{"compound": "intermetallic Ta3VRh4", "space_group": "I4/mmm, no. 139", "method": "HSE06 hybrid DFT", "formation energy [eV per atom]": -0.57}
{"compound": "Mg2Cd2SeS3", "space_group": "P1, no. 1", "method": "GGA-PBEsol", "calculated smallest direct gap [eV]": 1.591}
{"compound": "intermetallic Cu3Zn2Al", "space_group": "Cmmm, no. 65", "method": "r2SCAN meta-GGA", "lowest optical phonon at the zone centre (negative if imaginary) [cm⁻¹]": 40.70}
{"compound": "Au2Al2SSe3", "space_group": "C2, no. 5", "method": "GGA-PBEsol", "calculated smallest direct gap [eV]": 1.809}
{"compound": "Na3H2At", "space_group": "I4/mmm, no. 139", "system": "(001)-plane biaxial strain: +2%", "method": "r2SCAN+rVV10", "volume [Å³ per atom]": 21.3}
{"compound": "Cs2Ca2SbBi", "space_group": "P4mm", "method": "HSE06 hybrid DFT", "remark": "doubtful", "hole mass (harmonic mean over directions) [m_e]": 2.037}
{"compound": "digallium pentatelluride (Ga2Te5)", "space_group": "I4/m, no. 87", "method": "r2SCAN meta-GGA", "remark": "without LO-TO splitting", "highest zone-center phonon [cm⁻¹]": 236}
{"compound": "intermetallic HfPtPd2", "space_group": "P4/mmm, no. 123", "method": "HSE06 hybrid DFT", "density of states within about 0.2 eV of the Fermi level [states/eV per atom]": 0.095}